compound  symmetry  system  method  remark  result
layered hexagonal GaN doped with 16.7 cat% Y, held flat  -  stress-free, one quasi-random Ga40Y8N48 cell  HSE06 on r²SCAN+rVV10 geometries  not checked against measurements  energy relative to the wurtzite phase 360.5 meV per formula unit
2-atom Ru cluster on bare C54-TiSi2(001)  -  lowest form found, including any reaction with the surface  RPBE  the same calculation in r2SCAN+rVV10 missed its lab check; may include a change of the surface itself; it reacts with the surface, and a lower structure may well be missing; the thin slab distorts; the surface is metastable, as it has a lower form  Eb = [n E_adatom/slab − E_cluster/slab − (n − 1) E_slab]/n -0.51 eV; per-atom energy with the bulk metal as zero -0.07 eV; binding energy per atom relative to free atoms (positive = bound) 6.05 eV
SiHMe3 adsorbed on Mo(110), with half a layer of O in threefold hollows (2×1)  -  coverage 0.89 per nm², intact  vdW-DF2  not checked against measurements; at best metastable, as a reacted form is lower in r2SCAN+rVV10  electronic adsorption energy ΔE_ads, exothermic negative -0.65 eV
molybdenite (MoS2)  P63/mmc  Au_i  r²SCAN+rVV10  this charge state isn't settled  shortest Au–S separation, defect charge -1 2.52 Å
aqueous cleavage of the Si-O bond of Si(OH)2-O in the ring Si(OH)2O(SiH2O)3 (a cluster model of SiO2) by water (helped by H3PO4)  -  3 further explicit waters, etchant at 1 mol/L, associative path  PBE0-D3(BJ)/SMD//B3LYP-D4  this method missed its lab check; the change with temperature is unreliable  log10(k_Eyring/s⁻¹) per bond at 80 °C with 1 mol/L etchant -3.1; log10(k_Eyring/s⁻¹) per bond at 160 °C with 1 mol/L etchant -2.4
Ba:ZrO2 in the antipolar Pbca phase, 3.12 cation% Ba, with compensating V_O on 1.56% of O sites  -  clamped to the polar phase's (111) plane at -3% biaxial strain, in its own lowest orientation, one quasi-random Zr31BaO63 cell  DFT (LDA)  not checked against measurements  pseudocubic lattice parameter, shortest axis 4.948 Å; median of the three pseudocubic lattice parameters 5.017 Å; length of the longest pseudocubic cell edge 5.167 Å
amorphous gallium zinc oxide with an atomic Ga:Zn ratio of 5:1  -  O atom (bonded to 3 Ga; 3.68 Å from the defect) at an O vacancy holding one H (charge +1; as H on metal; the missing O was bonded to 2 Ga and 2 Zn; nearest metals Ga at 1.9 Å, Zn at 2.0 Å, Zn at 2.3 Å, Ga at 2.4 Å and Ga at 3.2 Å)  LAK on r²SCAN geometries  such values missed their lab check; a learned potential made the glass  ¹⁷O NMR quadrupolar coupling parameter C_Q 5.53 MHz
baddeleyite-type HfO2  -  C_O, on the O site with 3 Hf neighbours at a mean 2.08 Å, net spin 1 μB at charge +3 and 0 μB at charge +2  r²SCAN + one-dimensional multiphonon theory with HSE06 coupling  it has rearranged away from the named sites; one charge is never the lowest (negative U); the spin is unsure; other routes probably dominate; such values missed their lab check badly, and real capture can be far faster  direct nonradiative multiphonon electron capture cross section at T = 300 K, initial charge state +3 6e-18 cm²
amorphous SiOCN containing 11 atomic percent hydrogen (modeled as Si40O40N18C10H14)  -  one Kr atom, at one cell's bottleneck, in a ring of 9 Si, 6 N and 3 O atoms, centred 1.64 Å from the nearest atom of the undisturbed glass, closest contact Kr to H 2.42 Å  r²SCAN+rVV10  not checked against measurements; the glass is a bond-switching model  Ea for permeation (highest transition state on the easiest route through the glass vs. the free gas) 1.52 eV; overall diffusion barrier along the optimal minimum-energy path (MEP) through the glass, referenced to the lowest-energy site 1.86 eV; ZPE correction to the activation energy of permeation 0.02 eV
electron-impact fragmentation of GaH2 gas into the cation GaH⁺ and the atomic anion H⁻  -  -  CCSD(T)//ωB97X-D3(BJ)  not checked against measurements  thermochemical reaction threshold ΔE(0 K) 9.41 eV
reaction Ni(iPr-amd)2(g) + 6 SiH2Cl2(g) → NiSi2(s) + 2 CH3CH(CH3)NC(CH3)NC(CH3)CH3(g) + 4 SiHCl3(g) + 5 H2(g)  -  iPr-amd: N,N'-diisopropylacetamidinate  RPBE//rev-vdW-DF2  this method missed its lab check, putting depositions too far uphill  reaction energy (electronic) -0.89 eV; free energy change of the reaction at 200 °C, 1 bar of each gas -3.73 eV; free energy change of the reaction at 300 °C, 1 bar of each gas -4.23 eV; free energy change of the reaction at 400 °C, 1 bar of each gas -4.73 eV
amorphous SiO2 with 4.1 OH per nm²  -  reaction O-H* + Mo(NtBu)2(NMe2)2 → O-Mo(NtBu)2(NMe2)* + HNMe2 (Mo(NtBu)2(NMe2)2 = bis(tert-butylimido)bis(dimethylamido)molybdenum) at a full inhibitor layer of trimethoxy(propyl)silane (bound by Si(nPr)(OMe)3 + H* → SiC5H13O2* + CH4O; 2.8 per nm²), less one molecule per cell,, 1.45 nm² cell  HSE06-D3(BJ)//r²SCAN+rVV10  not checked against measurements; one patch of a glass that a learned potential made; the slab has a lower form  ETS − E(separated reactants) -0.13 eV; activation barrier from the adsorbed state 0.87 eV; reaction energy to the adsorbed products, relative to the separated reactants -0.75 eV; reaction energy including product desorption, relative to the separated reactants 0.18 eV
amorphous In-Ga-Zn oxide (In:Ga:Zn = 4:2:3)  -  O atom (bonded to 2 In and 2 Zn; 3.33 Å from the defect) at an O vacancy (charge 0; the missing O was bonded to 2 In and 2 Zn; nearest metals In at 1.7 Å, In at 2.2 Å, Zn at 2.2 Å, Zn at 2.6 Å and In at 3.4 Å)  HSE06 on r²SCAN geometries  such values missed their lab check; a learned potential made the glass; the sign means little, as η is near 1  ¹⁷O NMR quadrupolar coupling parameter C_Q 0.58 MHz
diffusion of the Cu vacancy along the (112)[1-10] symmetric tilt grain boundary in θ-CuAl2  -  -  DFT-PBEsol  not checked against measurements  activation energy for migration along [1-10] 1.48 eV; activation energy for migration along [11-1] 1.48 eV; migration barrier along the easiest direction, referenced to bulk 0.70 eV; migration barrier in the easiest direction minus the bulk's, plus the segregation energy -0.12 eV
isolated neutral Ni–Os atom pair  -  lowest electronic state found, relative to the separate atoms  scalar-relativistic Hartree-Fock  not checked against measurements  E_int at R = 0.8 Å 413.0 eV; E_int at R = 0.9 Å 241.4 eV
wurtzite GaN  P63mc  Ge on N's site, in its lowest form at each charge  hybrid DFT (HSE06)  not checked against measurements  ΔE^f (q = +1, EF = Ev, hydrostatic, ΔV/V0 = -1.5%) 337 meV; ΔE^f (q = +1, EF = Ev, hydrostatic, ΔV/V0 = +1.5%) -329 meV; formation enthalpy change of the defect in charge state +1 with -2% equibiaxial strain in the (001) plane, Fermi energy at the valence-band edge 528 meV; formation enthalpy change of the defect in charge state +1 with +2% equibiaxial strain in the (001) plane, Fermi energy at the valence-band edge -424 meV; change in defect formation energy at -1% strain under uniaxial stress along [100] for charge state +1, most favorable orientation, Fermi level at the VBM 126 meV; change in defect formation energy at +1% strain under uniaxial stress along [100] for charge state +1, most favorable orientation, Fermi level at the VBM -60 meV